compound  system  theory  remark  ω_harm [cm⁻¹]
hydroxylated α-cristobalite SiO2(101) (single silanols, 4.9 OH/nm²)  band of the O-H stretch of hydrogen-bonded OH bonded to Si (the higher in wavenumber of 2 such; one mode per cell) at the reacting site after the step Ge-O-H* + HfCl4 → Ge-O-HfCl3* + HCl (earlier: GeCl4 binds at O-H and loses Cl as HCl, then H2O replaces the grafted group's Cl with OH, releasing HCl (three times)), cell covering 1.6 square nanometres  PBEsol  such values missed their lab check in r2SCAN+rVV10; the product may have lower forms  3298